Computed values

compound  space group  case  theory  remark  result
MoN  Pnma  O migration by the interstitial mechanism, at rest O takes a site of N and pushes that atom out  r2SCAN meta-GGA  not checked against measurements; the lowest interstitial has a host atom off its site, which may take a high barrier to reach; in the undisturbed crystal it would dissolve less, bind to vacancies much more strongly and perhaps move faster; the small cell strains the saddle, raising its energy; one hop wasn't confirmed by a DFT saddle, so a barrier may be higher; a lower path may have been missed; reaching this path from the most stable site may cost more  diffusion barrier along [010] without ZPE correction 2.57 eV; zero-point-corrected activation energy for migration in the [010] direction 2.58 eV
Ni2Si  Pnma  Br migration by the interstitial mechanism, at rest Br takes a site of Si and pushes that atom out  PBEsol on rescaled r2SCAN geometries  not checked against measurements; the whole cell distorts with the interstitial, so it may depend much on the cell's size; the small cell strains the interstitial, raising its energy; the small cell strains the saddle, raising its energy; the whole cell distorts at a saddle, so it may depend much on the cell's size; an unconverged hop may be higher; a lower path may have been missed  diffusion barrier along [010] without ZPE correction 0.85 eV; activation energy for migration parallel to [010] including r2SCAN zero-point energy 0.85 eV